the reaction Rh(Me-amd)(CO)2* → Rh(CO)2* + Me-amd* on Rh(111) precovered with 11.4 Al per nm², 1.57 nm² cell, Me-amd: N,N'-dimethylacetamidinate by rev-vdW-DF2 (remark: this method missed its lab check on clean surfaces' barriers; the surface itself rearranges; the layer rearranges into a higher form than its reference, and a lower one may exist; an adsorbed state may be short-lived; it may split as it lands; the layer has a lower arrangement that the search missed; the search may have missed a lower arrangement of the layer; no saddle, as the path falls straight to the products; the top lies below the separated reactants or products) -> activation energy along the proposed path, from the adsorbed reactant -0.08 eV